Al2CrN3 (space group C2/m) (on the lattice of Sc2CrN3) was studied in GGA-PBEsol, where its average nearest-neighbor distance equals 2.157 Å and its average Al-site bond length (6 nearest neighbors) equals 2.169 Å.
orthorhombic TaRu (space group Pmmn, No. 59) (on the lattice of MoRu) was studied in GGA-PBEsol, where its average nearest-neighbor distance equals 2.582 Å and its average Ta-site bond length (12 nearest neighbors) equals 2.746 Å.
trigonal AgGeBi (space group P3m1, No. 156) (on the lattice of AuGeBi) was studied in GGA-PBEsol, where its average nearest-neighbor distance equals 2.748 Å and its average Ag-site bond length (6 nearest neighbors) equals 2.814 Å.
Within r²SCAN, tetragonal LuNi₂Si₂ (space group I4/mmm, No. 139) (+2% uniaxial strain along [100], other dimensions held) is found to have an average nearest-neighbor distance of 2.423 Å, a minimum first-shell distance around Lu of 3.020 Å and a longest Lu bond length in the first coordination shell of 3.094 Å.
Within r²SCAN, orthorhombic dicobalt nitride (Co₂N) (space group Pnnm, No. 58) (+1.8% shear strain between [010] and [100]) is found to have an average nearest-neighbor distance of 1.860 Å, a minimum first-shell distance around N of 1.847 Å and a longest N bond length in the first coordination shell of 1.889 Å.
Within r²SCAN, rhombohedral Cu₃S₂ (space group R32, No. 155) (on the lattice of Pd3S2) is found to have an average nearest-neighbor distance of 2.396 Å and an average Cu-site bond length (8 nearest neighbors) of 2.620 Å.
NaSr4B3N6 (space group Im-3m) (on the lattice of NaBa4B3N6) was studied in r²SCAN, where its average nearest-neighbor distance equals 1.876 Å and its average Sr-site bond length (6 nearest neighbors) equals 2.865 Å.
tetragonal Ti₆Nb₄CoPd (space group I4/mmm, No. 139) (+1.5% biaxial strain in the (110) plane, other dimensions held) was studied in GGA-PBEsol, where its average nearest-neighbor distance equals 2.746 Å, its minimum first-shell distance around Pd equals 2.694 Å and its longest Pd bond length in the first coordination shell equals 2.694 Å.
Within r²SCAN, hexagonal LaPt₃Al₂ (space group P6/mmm, No. 191) (+2.25% shear strain between [0001] and [11-20]) is found to have an average nearest-neighbor distance of 2.661 Å, a minimum first-shell distance around Al of 2.539 Å and a longest Al bond length in the first coordination shell of 2.588 Å.
monoclinic RuAsS (space group P2₁/c, No. 14) (on the lattice of RuAsSe) was studied in r²SCAN, where its average nearest-neighbor distance equals 2.395 Å and its average S-site bond length (4 nearest neighbors) equals 2.413 Å.
Within r²SCAN, tetragonal Ta₂Si₃C₄Ge (space group I-4m2, No. 119) (-4.5% biaxial strain in the (110) plane, other dimensions held) is found to have an average nearest-neighbor distance of 1.934 Å, a minimum first-shell distance around Ta of 2.039 Å and a longest Ta bond length in the first coordination shell of 2.046 Å.
HgBe4S5 (space group I-4m2) (-3% uniaxial strain along [110], other dimensions held) was studied in r²SCAN, where its average nearest-neighbor distance equals 2.140 Å, its minimum first-shell distance around Be equals 2.085 Å and its longest Be bond length in the first coordination shell equals 2.114 Å.
Within HSE, monoclinic YScGe₂O₇ (space group C2, No. 5) (-2.4% biaxial strain in the (001) plane, other dimensions held) is found to have an average nearest-neighbor distance of 1.801 Å, a minimum first-shell distance around O of 1.725 Å and a longest O bond length in the first coordination shell of 1.749 Å.
rhombohedral W₂Nb₅ (space group R-3m, No. 166) (on the lattice of Ta2Nb5) was studied in r²SCAN, where its average nearest-neighbor distance equals 2.802 Å and its average W-site bond length (8 nearest neighbors) equals 2.848 Å.
Within r²SCAN, triclinic BeAl₂Te₃Se (space group P1, No. 1) (+3% uniaxial strain along [100], other dimensions held) is found to have an average nearest-neighbor distance of 2.430 Å, a minimum first-shell distance around Te of 2.494 Å and a longest Te bond length in the first coordination shell of 2.663 Å.
Within r²SCAN, trigonal Ru₂CuAl₃ (space group P3m1, No. 156) (on the lattice of Ag2CuAl3) is found to have an average nearest-neighbor distance of 2.667 Å and an average Ru-site bond length (12 nearest neighbors) of 2.768 Å.